At the MACE-MPA-0 (machine-learned potential) level, a Se-on-Cu substitution in 3R β-CuCNS (1 in 16) shows a substitution energy E_sub of 2.2 eV.